## Co2Pt in #63, 90-degree spiral spin configuration
WC results
net magnetic moment: 0.00 μB/atom

## HfFePd6 in #123, ε_biax = -2.4% in the (001) plane, all other strains zero
r²SCAN+rVV10 results
net magnetic moment: 0.56 μB/atom

## Fe2Pt5Zn in #139, (001)-layered antiferromagnetic order
HSE06 results
net magnetic moment: 0.00 μB/atom

## USn in #221
PBEsol results
net magnetic moment: 1.59 μB/atom

## RuZrVN2 in #160, constrained to the RuZrNbN2 lattice
PBEsol results
net magnetic moment: 0.22 μB/atom

## Mn3CoGa4 in P4/mmm, on the lattice of Mn3CoAl4
r2SCAN results
remark: doubtful
net magnetic moment: 1.03 μB/atom

## Na2Fe2OSe2 in #139, up-down-up-down spin configuration
r2SCAN results
net magnetic moment: 0.00 μB/atom

## MnAl (manganese aluminum) in #123, -1.5% uniaxial deformation along [110]
OFR2 results
net magnetic moment: 1.20 μB/atom

## IrMn in P4/mmm, +1.5% biaxial strain in the (001) plane
PBEsol+SOC results
net magnetic moment: 0.00 μB/atom

## GdSc2ZnN in P4/mmm
PBEsol+U+D3(BJ) results
net magnetic moment: 1.50 μB/atom

## Hf2Ir2Co2GaAl in P-4m2
r2SCAN results
net magnetic moment: 0.25 μB/atom

## infinite-layer PrNiO2
optPBE-vdW results
net magnetic moment: 0.48 μB/atom

## Fe4Ir8In3Ga in #221, constrained to the Fe4Co8In3Ga lattice
r²SCAN-L results
net magnetic moment: 1.04 μB/atom

## MoPt2Se6 in #12
HSE06 results
net magnetic moment: 0.23 μB/atom

## Ce2IrGe in P21/m, on the lattice of La2IrGe
rVV10+SOC results
net magnetic moment: 0.22 μB/atom

## MnOsSi2 in #4, at 12 gigapascals
r2SCAN results
net magnetic moment: 0.25 μB/atom

## CrPSiO in #26, ferromagnetic alignment
AM05 results
net magnetic moment: 0.94 μB/atom

## Mn2B2Sn in #65
r2SCAN results
net magnetic moment: 0.81 μB/atom

## CdNiO2 in #47
LDA+U results
net magnetic moment: 0.00 μB/atom

## WTi2VO8 in P2/m
PBEsol results
net magnetic moment: 0.17 μB/atom

## MgMn3SeTe3 in Amm2
PBEsol results
remark: not the ground state
net magnetic moment: 1.87 μB/atom

## Mn2FeAl5 in Amm2
HSE06 results
net magnetic moment: 1.01 μB/atom

## Co9InSn2 in #164, constrained to the Co9AuSn2 lattice
HSE06 results
net magnetic moment: 1.36 μB/atom

## Fe2PtAlC in #123, constrained to the Fe2NiAlC lattice
r2SCAN results
net magnetic moment: 0.72 μB/atom